TbMnSb2 (P4/nmm), +1.2% (001) biaxial strain
functional: r²SCAN
near-Fermi-level density of states (DOS, window half-width ≈ 0.2 eV): 1.005 states/eV per atom
DOS spin polarization near E_F: -44.60 %
largest atomic spin magnetic moment: 5.954 μB
average of the two in-plane principal stresses (tension taken as positive): 1.585 GPa

GaAl3P2Sb2 (Amm2), -1% axial strain in the [001] direction
functional: DD-RSH-CAM
calculated lowest direct band-gap energy E_dir: 1.137 eV